{"compound": "rhombohedral Au1 N1 Sr2", "space_group": "R-3m", "method": "PBEsol", "remark": "doubtful", "mean electron mass [m_e]": 0.14}
{"compound": "rhombohedral Ca2 Cl1 P1", "space_group": "R-3m", "method": "LDA", "remark": "without LO-TO splitting", "top optical phonon [cm-1]": 284}
{"compound": "monoclinic Al1 Bi1 O3", "space_group": "C2/m", "system": "-1% biaxial strain in the (001) plane", "method": "HSE06", "longest distance from O to its first shell of neighbours [Å]": 2.070, "strain normal to the (001) plane [%]": 0.961}
{"compound": "tetragonal Al6 Cu1 La2 Si1", "space_group": "P4mm", "method": "PET-OMat-S (machine-learned potential)", "remark": "without LO-TO splitting", "top optical phonon [cm-1]": 365}